DFT results

r²SCAN run on a-InGaZnO₄ obtained at a quenching rate of 270 K ps⁻¹, O atom (bonded to 1 In, 1 Ga and 2 Zn; 2.76 Å from the defect) at an O vacancy (charge +2; the missing O was bonded to 1 In and 2 Ga; nearest metals Ga at 2.1 Å, In at 2.2 Å, Ga at 2.4 Å, Zn at 3.0 Å and Ga at 3.0 Å) (remark: such values missed their lab check; a learned potential made the glass; includes a lasting rearrangement of the glass) finished: quadrupole coupling C_Q of ¹⁷O = -3.60 MHz, field-gradient asymmetry η = 0.52